Computed values

At the r²SCAN level, CsZr₂₈Se₃₀ [P6̄] shows a volume of 21.2 Å³ per atom. At the r²SCAN level, CaZn11 [I41/amd] shows a magnetic moment of 0.00 μB per atom. At the r²SCAN level, the (1 0 1) surface of NaLa₂Al₃Hf₂O₁₂ [I4₁/acd] shows a surface energy of 1.56 J/m². According to r2SCAN+rVV10, against HSE06's band edges, Li on Zn's site in CdZn2O3 [Cmc21] has a defect's acceptor level, above the valence-band top of 0.19 eV and a defect's deepest level, from the nearer band edge of 0.19 eV. At the r²SCAN level, the (0 6 1) surface of AcSnGe [Cmmm] shows a surface energy of 0.68 J/m². According to r2SCAN+rVV10, Rb2Li2HfTe4 [C222] has a volume of 35.0 Å³ per atom. At the r2SCANh level, SrMgGe [Pnma] shows a volume of 25.7 Å³ per atom. According to r2SCAN+rVV10, Ge₂W₈Se₁₃S₁₆ [P1̄] has a magnetic moment of 0.00 μB per atom. At the r2SCAN+rVV10 level, SiBAsO₆ [P2₁] shows a magnetic moment of 0.00 μB per atom. According to RPBE, the (311) surface of FeNiB [Fmmm] has an adsorption energy of H by RPBE of -0.42 eV, an adsorption energy of OH by RPBE of -0.29 eV and an adsorption energy of H less that of OH by RPBE of -0.13 eV. According to r²SCAN, the (1 1 2) surface of Ir₂ReO₆ [P4₂/mnm] has a work function of 6.13 eV. At the r2SCAN+rVV10 level, Ba₃InSb₃ [Cmce] shows a magnetic moment of 0.00 μB per atom.